Calculated properties

Q: What does DFT-r2SCAN give for interstitial beryllium (Be_i) diffusion in zinc-blende ZnS (path: the lowest for long-range travel, charge +2) (remark: not checked against measurements)?
A: The ΔP_min, lowest principal value of the transition-state elastic dipole tensor less the orientational average of the ground-state one (P > 0 for expansion) is -1.9 eV, the intermediate principal component of the activation elastic dipole, saddle point minus orientation-averaged ground state (positive if it expands the crystal) is -0.2 eV and the maximum eigenvalue of the elastic dipole difference P_saddle − ⟨Pgs⟩, with ⟨ ⟩ the average over orientations (positive = expansive) is 4.0 eV.

Q: What does DFT-r2SCAN give for polar orthorhombic (Pca21) ZrO2 with Mg on 6.25% of the cation sites and Mo on 6.25% of the cation sites (stress-free, one quasi-random Zr28Mg2Mo2O64 cell, uniform polarization reversal with the polar and spacer layers swapping roles) (remark: not checked against measurements)?
A: The relative energy of the reversed state (initial state = 0, dopants not redistributed) is 4.7 meV per formula unit and the half the switched polarization along c is 48.0 μC cm⁻².

Task: estimate the HSE06 ΔSCF on r²SCAN+rVV10 geometries result for a C atom (in C6H6N; bonded to N and 2 C) of the adsorbed product of the step OH* + aniline → NHPh* + H2O on hydroxylated (0001) slab of hexagonal La2O3 (OH coverage: 10.0 nm⁻²) (0.83 nm⁻² coverage) (remark: not checked against measurements; one of several forms of this termination; the surface is metastable, as it has a lower form; the product may have lower forms; a little less sure, as it converged slowly).
Answer: C 1s binding energy shift vs. C bound to N and 2 C in gaseous aniline -1.95 eV

Task: estimate the r²SCAN with a full core hole result for an O atom (neighbours Ga at 1.81 Å (which has 4 O), Zn at 1.89 Å (4 O), Zn at 1.90 Å (4 O)) in a-GaZnO (Ga:Zn = 1:1) (defect-free, melt-quenched sample 3, broadened by 1 eV, energy scale aligned to the experimental peak of ZnO) (remark: such values missed their lab check; a learned potential made the glass).
Answer: E_onset (O K-edge, σ = 0.25 Mb) 532.22 eV, O K-edge XAS centroid (528–548 eV) 538.57 eV, X-ray absorption peak energy Ep (O K edge, 1st of 2 peaks) 535.5 eV and O K-edge absorption peak energy (2nd of 2 peaks) 540.2 eV